Calculations on B-tantala in C2/c (biaxially strained by +0.75% in the (010) plane) with DFT-r2SCAN yield a reciprocal of the direction-averaged inverse hole effective mass of 3.170 m_0, a ΔE vs. the undeformed cell of 1.036 meV per atom and a half-trace of the in-plane stress tensor (compression negative) of 2.089 GPa.
Calculations on GaAlCO in P6_3mc with DFT-PBEsol yield a reciprocal of the direction-averaged inverse hole effective mass of 0.523 m_0, a Voigt–Reuss–Hill shear modulus of 91.62 GPa, an E_Hill of 235.7 GPa, an elastic constant C11 of 322.3 GPa and an elastic constant C12 of 124.7 GPa.
With rev-vdW-DF2, we obtain for 1T-hafnium diselenide in P-3m1 (+3.6% shear, axes [11-20] and [0001]) a reciprocal of the direction-averaged inverse hole effective mass of 0.276 m_0, a ΔE vs. the undeformed cell of 1.157 meV per atom and a shear stress component of 0.408 GPa.
With PBEsol+D3(BJ), we obtain for BeZn3S4 (beryllium zinc sulfide) in P3m1 a reciprocal of the direction-averaged inverse hole effective mass of 0.493 m_0.